Computed values

1. AgPd2Nd2 (P4/mbm): r²SCAN crystal density 8.75 g/cm^3, formation energy ΔEcp relative to the most competing phases 18 meV/atom, N(EF) 0.67 per eV per atom
2. Ga2TeS2 (I41md): r2SCANh theoretical energy gap 3.09 eV